First-principles data

At the DFT-PBEsol level, ordered BaAg2Hf0.5Zr0.5O4 (space group P-1) shows an avg. distance from Zr to its 6 NNs of 2.135 Å. At the PBE+D3 level, ordered Cd0.75Hg0.25S0.5Se0.5(010) (space group Cm) (10.8 Å thin film) shows an ionization energy of 5.7 eV. At the DFT-r2SCAN level, Cd substituting for B in MoB4 (space group Immm) (1 in 20) (remark: doubtful: it includes the strain energy of another functional's geometry) shows a substitutional energy of 4.1 eV. At the DFT-HSE06 level, a nanosheet of AlN shows an E_vac − E_CBM of 2.1 eV. According to DFT-PBEsol, a neutral interstitial hydrogen atom in tetragonal O3PbTi (space group P4mm) (periodic cell with 30 atoms) (remark: doubtful) has a net μ_spin per cell of 0.333 μB and a maximum local spin moment of 0.051 μB. According to DFT-r2SCAN, a neutral cesium monovacancy in C2Cs2Pt (space group P-3m1) (periodic cell with 30 atoms) has a net μ_spin per cell of 0.999 μB and a maximum local spin moment of 0.111 μB. At the DFT (LDA) level, AlAs3GaIn(100) (space group Imm2) (8.2 Å thin film) shows a theoretical band-gap energy of 1.0 eV. According to DFT-PBE, MoNi3(100) (space group Pmmn) (8.3 Å thin film) has a density of electronic states g(E) within roughly 0.2 eV on either side of the Fermi level of 0.865 states/eV per atom.